Simulation summary

HSE06 gives trigonal Hf3Te4S2 (P3m1) a computed band-gap energy of 0.00 eV.